compound, space group, case, method, remark, result
Sn2BiNaO6, #146, -, r2SCAN+D3(BJ)-ATM, -, volume 12.8 Å³ per atom
AlAuZr, #38, -, HSEsol, "doubtful: the cells may differ in a second way, such as a distortion that only some of them made, so their differences needn't come from the stated change", density of states within about 0.4 eV of the Fermi level 0.459 states/eV per atom
Li2SiSe3, #9, -, AM05, -, volume 23.3 Å³ per atom
AgCuBeGeSe4, #82, -, BLYP, -, volume 23.9 Å³ per atom
TaCa4SbN6, #5, -, HSE06, -, formation energy -0.86 eV per atom
SnGe5, Imm2, +3% biaxial strain in the (010) plane, r2SCAN, -, longest distance from Ge to its first shell of neighbours 2.672 Å; strain normal to the (010) plane -1.150 %
RuNiCu, I4mm, -, SevenNet-0 (machine-learned potential), -, elastic constant C44 75.72 GPa; Poisson's ratio (Hill average) 0.375; longitudinal speed of sound in a polycrystal 4.931 km/s; transverse speed of sound in a polycrystal 2.208 km/s; elastic Debye temperature 321.9 K
Ga3TiN4, #221, -, PET-OMAD-S (machine-learned potential), -, bulk modulus 243 GPa
Ba5SSe4, Immm, +2.4% uniaxial strain along [010], PBEsol, -, lowest optical phonon at the zone centre (negative if imaginary) 47.29 cm⁻¹; mean electronic relative permittivity 5.345; long-wavelength refractive index (mean over directions) 2.312
KPS, #11, -, PBEsol, -, volume 26.6 Å³ per atom
Cd4MgTe5, #82, -, B3LYP, -, calculated smallest direct gap 2.089 eV
WLaF6, #225, -, PBEsol, -, lowest optical phonon at the zone centre (negative if imaginary) 53.71 cm⁻¹
SnGaCuTe4, #82, -, evGW@r2SCAN, -, calculated band gap 1.05 eV
Ga3PdIr2, #123, -, PBEsol, -, lowest optical phonon at the zone centre (negative if imaginary) 53.85 cm⁻¹; resistivity from phonons at 300 K (in the basal plane) 16.18 μΩ cm; resistivity from phonons at 300 K (along c) 12.91 μΩ cm; electron-phonon coupling constant λ 0.466; electrons' mean free path at 300 K 10.26 nm
Ga2Ag3Ca, #65, +2% biaxial strain in the (001) plane, WC, -, density of states within about 0.2 eV of the Fermi level 0.368 states/eV per atom
Ta2AlScO8, #44, -, MACE-MPA-0 (machine-learned potential), -, volume 11.4 Å³ per atom